DFT results

| compound | space group | system | method | DOS near EF (about ±0.2 eV) [states/eV per atom] |
|---|---|---|---|---|
| strontium disilicide (SrSi₂) | R-3m | (11-20) slab, 7.8 Å thick film | GGA-PBE | 0.463 |
| (001) Mo₂W surface | Fmmm | 6.7 Å thick film | GGA-PBE | 0.949 |
| Mo₂Nb | P-3m1 | - | revPBE | 0.556 |
| TiCu | P-6m2 | (11-20) surface, 4.0 Å film | DFT-LDA | 1.283 |